shorted SrIrO<sub>3</sub>(001)/PbZr<sub>0.5</sub>Ti<sub>0.5</sub>O<sub>3</sub>(001)/SrIrO<sub>3</sub>(001) MFM stack (tetragonal P4mm ferroelectric, IrO<sub>2</sub> electrode termination), 17 cation planes thick, ending in PbO, ordered alloy, cubic perovskite SrIrO3 strained to fit the film, abrupt single-domain model | r2SCAN+rVV10 (remark: not checked against measurements; sensitive to spin) | normal component of the electric field within the film (negative if directed against the polarisation) -3.6 MV/cm
one Mo atom on free-standing monolayer 1H-MoTe2 with two Te vacancies, one in each face and as close as they can be | r2SCAN+rVV10 (remark: this method missed its lab check; the top is a crossing of two electronic states) | energy at the penetration transition state, referenced to the free atom -3.51 eV | energy of the penetration transition state referenced to bulk Mo 2.48 eV | E<sub>TS</sub> for penetration vs. adatom on the pristine sheet -2.47 eV
gas-phase reaction Hf(CH3O)3Cp + Si(OH)(NH2)3 → Hf(OSi(NH2)3)(CH3O)2Cp + CH3OH, second reactant: a molecular model of a silanol on nitride; surface modeled: silicon nitride | ωB97X-D3(BJ) | length of the new hafnium–oxygen bond in the first reaction product 1.97 Å | Mayer bond order between the newly bonded Hf and O atoms in the first product 0.95 | Hirshfeld partial charge on the Hf atom of the first product 0.74 e | H-O distance (new bond, second product) 0.96 Å | MBO of the newly formed H–O bond in product 2 0.98
Ruddlesden-Popper Sr2TiO4, (001) film at -0.5% biaxial strain, space group I4/mmm | DFT-PBEsol (remark: not checked against measurements) | min. optical phonon freq. at Γ (28 atoms/cell, no NAC) 71 cm-1 | highest zone-centre optical phonon frequency in the 28-atom cell without LO-TO splitting 829 cm-1
GaN (wurtzite), Sc content 41.7% of cation sites, (0001) thin film under +3% biaxial strain, one quasirandom Ga<sub>28</sub>Sc<sub>20</sub>N<sub>48</sub> supercell, monodomain state | DFT-PBEsol (remark: not checked against measurements) | stiffness coefficient C11 244 GPa | stiffness coefficient C12 125 GPa | stiffness coefficient C13 115 GPa | stiffness coefficient C33 127 GPa | stiffness coefficient C44 88 GPa
the aqueous cleavage of the Si-N bond of Si(OH)2F-NHSiH3 (a cluster model of silicon nitride) by HF, 3 further explicit waters, etchant at 1 mol/L, associative path | PBE0-D3(BJ)/SMD//B3LYP-D4 (remark: this method missed its lab check) | relative free energy of the product complex (PC) at 25 °C, with the sum of the isolated reactants set to zero -32.9 kJ/mol
WO<sub>3</sub> on the (110) surface of tungsten | detailed balance with unit sticking on optB88-vdW//rev-vdW-DF2 (remark: the same calculation in rev-vdW-DF2 missed its lab check on binding energies) | log10(k<sub>d</sub>/s⁻¹) for desorption at 200 °C -46.0 | log10(k<sub>d</sub>/s⁻¹) for desorption at 300 °C -34.9 | log10(k<sub>d</sub>/s⁻¹) for desorption at 400 °C -27.2
one added water molecule (whole or as two hydroxyls) in amorphous In-Zn oxide (In:Zn = 1:3), averaged over sites neighbouring voids | DFT-r2SCAN (remark: a learned potential made the glass; not checked against measurements, and a related check on crystals missed; the sites that gave a value needn't be typical) | reaction energy for dissociation of the molecule into two hydroxyls -0.46 eV
gas-phase dissociative ionization e⁻ + Li(MeCp) → Li + MeCp⁺ + 2 e⁻ | CCSD(T)//ωB97X-D3(BJ) (remark: not checked against measurements; a ground state's spin is unsure) | reaction threshold energy from thermochemistry at 0 K 11.64 eV
CH3COOH adsorbed on clean NiAl(110), adsorbed as the whole molecule, 1.08 per square nanometre | r2SCAN+rVV10 (remark: at best metastable, as a reacted form is lower in r2SCAN+rVV10) | slab deformation energy 0.10 eV | E(adsorbate in adsorbed geometry) − E(relaxed free adsorbate) 0.18 eV | interaction energy between the distorted adsorbate and distorted surface -1.24 eV | nonlocal dispersion contribution to the adsorption energy -0.23 eV
Ru(0001) (clean surface), Cl atom (bonded to 3 Ru of the surface; one of 2 alike) of the adsorbed product of the step TiCl3* → TiCl2* + Cl* (earlier: TiCl4 dissociates at its bond to Cl), 0.99 nm⁻² coverage | r2SCAN ΔSCF on r2SCAN+rVV10 geometries (remark: not checked against measurements; the product may have lower forms) | ΔBE(Cl 2p3/2) vs. Cl bonded to Ti in TiCl<sub>4</sub>(g) (adsorbate-free surface work function Φ added) -2.13 eV | Cl 2p3/2 initial-state shift vs. Ti-bound Cl in TiCl<sub>4</sub>(g), adsorbate-free surface work function added 0.68 eV | final-state contribution to the Cl 2p3/2 core-level shift relative to Cl bonded to Ti in gas-phase TiCl<sub>4</sub>, with the work function of the adsorbate-free surface added -2.81 eV
bare C54-TiSi2(001), surface Ti atom (bonded to 7 Si, and to Ga and C of the adsorbate; level with the adsorbate-free surface's top heavy atom) beside reacted GaMe3 (split into C2H6Ga (on Si and Ti) and CH3 (on Si and Ti)), coverage 0.64 per nm² | RPBE ΔSCF on r2SCAN+rVV10 geometries (remark: its lab check passed, but had no case like this; the thin slab distorts; the surface is metastable, as it has a lower form; other products may be lower) | titanium 2p3/2 core-electron binding energy shift (ΔCEBE) from the same level in the substrate 0.57 eV
t-zirconium(IV) oxide, interstitial Cu (Cu<sub>i</sub>) | DFT-HSE06 (remark: a further charge may be stable; a lower state may be missing; this method missed its lab check) | highest stable charge state 3 e | minimum stable charge q<sub>min</sub> -1 e
gaseous Hf(NH2), name: amidohafnium | ωB97M-V//ωB97X-D3(BJ) | 2S+1 (ground state) 2
gas-phase reaction CoCp(CO) + cyclo[NHSiH2NHSiH2] → CoH(cyclo[NSiH2NHSiH2])Cp(CO), second reactant: a molecular model of a silazane ring of two Si; surface modeled: silicon nitride | ωB97X-D3(BJ) (remark: a structure keeps a stray imaginary mode) | second reactant's reacting H–N bond length 1.00 Å | MBO of the reacting H–N bond in reactant 2 0.96
interstitial O near the interface of amorphous HfO2 on amorphous InGaZnO4, 3.9 Å into the amorphous HfO2 from interface 1, bonded to 3 Hf + 1 O at charge +2, bonded to 3 Hf at charge -2 | DFT-HSE06 (remark: one site in one model; shallow levels aren't counted; includes a wider rearrangement of the stack; the defect moves or rebonds away from this site; its depth differs with its charge) | lowest-formation-energy charge state with the Fermi level at the valence band edge of amorphous InGaZnO<sub>4</sub> 2 e | stable charge state with the Fermi level at the conduction band minimum of a-InGaZnO<sub>4</sub> -2 e
WSSe/WSe<sub>2</sub> heterobilayer with AbA BaB stacking (WSSe on top, S-W-Se from bottom to top), stacking sequence read from the bottom up, capital letters denote anions, lattice-matched by strain | HSE06 on r2SCAN+rVV10 geometries (remark: not checked against measurements) | energy of the valence band top at K measured from the vacuum level above -4.752 eV | layer 1 contribution to the VBM (layers counted from the bottom) 100 % | layer 2 contribution to the VBM (layers counted from the bottom) 0.00 % | conduction band edge at K with respect to the vacuum level above the slab -3.451 eV | share of the CBM partial charge density in layer 1 from the bottom 0.00 % | share of the CBM partial charge density in layer 2 from the bottom 100 %
SiH(NMe2)3 adsorbed on bare Rh(111), coverage 1.01 per nm², reacted: split into SiC6H18N3 (on Rh) and H (on Rh), 1 Si-H bond opened | r2SCAN+rVV10 (remark: this method missed its lab check; other products may be lower) | reactive adsorption energy from the gas (negative if exothermic) -3.69 eV
GaN (wurtzite), La content 33.3% of cation sites, (0001) thin film under -2% biaxial strain, one quasirandom Ga<sub>32</sub>La<sub>16</sub>N<sub>48</sub> supercell, monodomain state | r2SCAN+rVV10 (remark: not checked against measurements) | piezoelectric stress constant e31 -1.00 C/m² | piezoelectric stress constant e15 -0.78 C/m² | thin-film piezoelectric stress constant e31,f (clamped) -1.12 C/m²
Y-doped antipolar orthorhombic Pbca Hf<sub>0.5</sub>Zr<sub>0.5</sub>O<sub>2</sub> with 6.25% Y on the cation sites and 1.56% charge-compensating O vacancies on the O sites, coherent with the (001) plane of the polar phase at +3% biaxial strain, in its own most stable orientation, one SQS supercell (Hf<sub>15</sub>Zr<sub>15</sub>Y<sub>2</sub>O<sub>63</sub>) | r2SCAN+rVV10 | unit-cell volume per cation site 34.65 Å^3 | mean biaxial stress (tension positive) 10.3 GPa
elemental silicon (Si) (Fd-3m), Mg dopant at an Si lattice site, 1/2⟨110⟩{001} Lomer edge dislocation,, Burgers vector 1/2⟨110⟩, line along ⟨110⟩, glide plane (001), core structure: 5/7 ring, one defect per 15.4 Å of line | DFT-r2SCAN (remark: the crystal between the cell's cores is strongly sheared) | shortest interatomic distance from Mg in the bulk crystal (charge state -1) 2.51 Å | Lowdin charge of Mg, bulk defect in charge state -1 1.37 e | Hirshfeld magnetic moment of Mg in the bulk in charge state -1 0.10 μ_B
IrSi (Pnma), Ir vacancy | DFT-r2SCAN (remark: not checked against measurements; the perfect crystal would probably distort at 0 K; a lower path may exist; the crystal distorts easily, so it may depend on the cell; an unusually small prefactor, for which the harmonic approximation is untested) | attempt frequency ν* along the c axis (Vineyard) 0.024 THz
gas-phase dissociative electron attachment e⁻ + TiCl3(OMe) → TiCl2(OMe) + Cl⁻ | PBE0-D3(BJ)//ωB97X-D3(BJ) (remark: not checked against measurements) | reaction threshold energy from thermochemistry at 0 K 0.43 eV
Pb-doped polar orthorhombic ZrO<sub>2</sub> (Pca2₁) with Pb on 3.12% of cation sites and charge-compensating vacancies on 1.56% of O sites, unstressed, one Zr<sub>31</sub>PbO<sub>63</sub> special quasi-random structure, single-domain, long axis labelled 1, positive 3 along the polarization relative to the fluorite parent phase | DFT (LDA) (remark: not checked against measurements) | stiffness coefficient C11 382 GPa | stiffness coefficient C22 360 GPa | stiffness coefficient C33 352 GPa | stiffness coefficient C23 121 GPa | stiffness coefficient C13 119 GPa | stiffness coefficient C12 152 GPa
two-atom system of uncharged O and V in free space, lowest state found, E(AB) − E(A) − E(B) | scalar-relativistic CCSD(T) (remark: not checked against measurements) | interaction energy at a separation of 0.9 Å 34.19 eV | interaction energy at a separation of 1 Å 17.49 eV | interaction energy at a separation of 1.1 Å 7.268 eV | interaction energy at a separation of 1.2 Å 0.838 eV | interaction energy at a separation of 1.3 Å -3.053 eV | interaction energy at a separation of 1.4 Å -5.175 eV
Si-N bond scission by aqueous HF in Si(NH<sub>2</sub>)F<sub>2</sub>-NHSiH<sub>3</sub> (a model cluster for Si3N4), 1 M etchant, 3 more waters treated explicitly, associative channel | LC-ωPBE-D3(BJ)/SMD//B3LYP-D4 (remark: this method missed its lab check; the change with temperature is unreliable; ωB97M-V's Si-N barriers are far below those from measured etch rates) | log10(k<sub>Eyring</sub>/s⁻¹) per bond at 80 °C with 1 mol/L etchant 5.1
Pt<sub>3</sub>LiB (P-62m), relaxed using the r2SCAN functional | DFT-PBEsol | resistivity–mean free path product for transport along a, constant-λ approximation 27.0 ×10⁻¹⁶ Ω m² | ρ₀λ product along c (constant mean free path approximation) 6.34 ×10⁻¹⁶ Ω m² | resistivity × mean free path (constant MFP, based on direction-averaged conductivity) 12.9 ×10⁻¹⁶ Ω m²
amorphous HfO<sub>2</sub> film surface with an areal OH density of 6.7/nm², reaction O-[C4H12NSi]* + Hf(OtBu)4 → O-Hf(OtBu)3* + [C4H12NSi]OtBu (Hf(OtBu)4 = tetrakis(tert-butoxo)hafnium) at a full inhibitor layer of bis(dimethylamino)dimethylsilane (bound by SiMe2(NMe2)2 + H* → SiC4H12N* + C2H7N; 1.7 per nm²), 1.19 nm² supercell | optB88-vdW//r2SCAN+rVV10 (remark: not checked against measurements; one patch of a glass that a learned potential made) | reaction energy before product desorption, relative to the separated reactants -0.56 eV
the reaction SiH4* → SiH3* + H* on Ni/Si-terminated NiSi(111) precovered with 2.6 Si per nm², 1.16 nm² cell | r2SCAN+rVV10//rev-vdW-DF2 (remark: not checked against measurements) | reaction energy for separately adsorbed reactants and products -0.91 eV
gaseous octamethylcyclotetrasiloxane (OMCTS), O atom (bonded to 2 Si; one of 4 alike), isolated gas-phase molecule | RPBE ΔSCF on r2SCAN+rVV10 geometries | O 1s photoelectron peak position on a vacuum-referenced binding-energy scale calibrated with one experimental line 536.90 eV | oxygen 1s core-electron binding energy shift (ΔCEBE) from O bonded to 2 H in gaseous H<sub>2</sub>O -3.00 eV
amorphous InGaZnO4 (cooled at 3 K/ps), Ga atom (bonded to 4 O; 2.32 Å from the defect) at interstitial H (charge +1; as a hydroxyl; nearest metals Ga at 2.3 Å, Zn at 2.4 Å, Zn at 2.5 Å, Ga at 2.6 Å and Zn at 3.2 Å) | LAK on r2SCAN geometries (remark: such values missed their lab check; a learned potential made the glass) | ⁷¹Ga quadrupolar coupling constant C_Q 11.1 MHz
the gas-phase dissociative electron attachment e⁻ + SiCl3(dmae) → SiCl3 + dmae⁻, dmae: 2-dimethylaminoethoxo | r2SCAN-D4//ωB97X-D3(BJ) (remark: not checked against measurements) | reaction threshold energy from thermochemistry at 0 K 3.01 eV